With r2SCAN, we obtain for an In atom (neighbours O at 2.04, 2.15, 2.22 and 2.35 Å; H at 1.72 Å; nearest metal Ga at 3.29 Å; 1.72 Å from the defect) at interstitial H (charge -1; as H on metal; nearest metals In at 1.7 Å, Zn at 2.7 Å, In at 2.7 Å, Zn at 3.9 Å and Ga at 3.9 Å) in low-density amorphous InGaZnO4 (5.53 g/cm³) (remark: not checked against measurements; a learned potential made the glass; usually not the lowest form at this charge; includes a lasting rearrangement of the glass; without the cell's charged background, about 0.2 eV higher per unit of positive charge; with the core hole its sign may differ) an In 1s binding energy shift without final-state effects, relative to the In average in the defect-free film of 0.08 eV and an initial-state ΔBE(In 1s) vs. the same atom without the defect of -0.07 eV.